wurtzite AlN, hafnium at the aluminum position complexed with oxygen at the nitrogen position, charge -1, spin 1/2, about Cs symmetry, nucleus: N with 4 Al at 1.87 to 1.94 Å, 4.12 Å from the atom with the most spin, mean of 2 alike by r2SCAN on HSE06 geometries → ¹⁴N NQCC -0.24 MHz, N↑ − N↓ in the atom's Voronoi cell 0.017 electrons
wurtzite GaN (space group P63mc), Ca on Ga's site next to Mn on Ga's site, charge 0, spin 3/2, about Cs symmetry, nucleus: N with 1 Mn at 1.77 Å, 2 Ga at 1.97 Å and 1 Ca at 2.29 Å, 1.77 Å from the atom with the most spin by r2SCAN on HSE06 geometries → ¹⁴N NQCC 1.53 MHz, N↑ − N↓ in the atom's Voronoi cell -0.039 electrons